* osbornite (titanium(III) nitride), +3.6% shear strain between [110] and [001]: PBEsol average DOS within approximately ±0.2 eV of the Fermi level 0.420 states/eV per atom, ⟨v$_F$⟩ 7.034 10⁵ m/s
* Li2TaNbO6 (P4/m): HSE06@PBE calculated band gap E$_g$ 3.9 eV
* Fe$_2$Mo$_2$O$_7$ (Fdd2, No. 43): PBE+U maximum local spin moment 3.720 Bohr magnetons
* 2H-indium monoarsenide, -1.5% biaxial strain in the (0001) plane: LDA frequency of the lowest Γ-point optical mode (negative values denote imaginary frequencies) 38.45 cm⁻¹
* 4H hexagonal metallic silver: GFN1-xTB (tight binding) (remark: without LO-TO splitting) highest Γ-point phonon frequency 164 cm⁻¹
* Ge8SSe7 (Cm), +2.4% biaxial strain in the (001) plane: rev-vdW-DF2 longest center-to-vertex distance in the S coordination polyhedron 2.505 Å, ε$_⊥$ (normal to the (001) plane) -0.963 %
* Pb$_4$SnSe$_4$Te (R3m, No. 160), -1.5% biaxial strain in the (0001) plane: rev-vdW-DF2 V/N 29 Å^3/atom
* MgHg$_4$Se$_5$ (I$\bar{4}$m2, No. 119): PBEsol (remark: without LO-TO splitting) highest Γ-point phonon frequency 280 cm⁻¹